Task: estimate the HSE06 result for rhombohedral RbNbO3 [R3m].
Answer: computed energy gap 4.25 eV

Task: estimate the GW (G₀W₀@r2SCAN) result for InGa3Se6 [P1].
Answer: computed energy gap 2.25 eV